{"formula": "Zn2STe", "sg": "P-4m2", "xc": "PBEsol on HSE06 bands + spin-orbit coupling", "hole mobility in the ab plane at 300 K [cm² V⁻¹ s⁻¹]": 223.8, "c-axis hole mobility at 300 K [cm² V⁻¹ s⁻¹]": 106.1, "average hole mobility in the strained plane at 300 K [cm² V⁻¹ s⁻¹]": 223.8, "hole mobility perpendicular to the strained plane at 300 K [cm² V⁻¹ s⁻¹]": 106.1}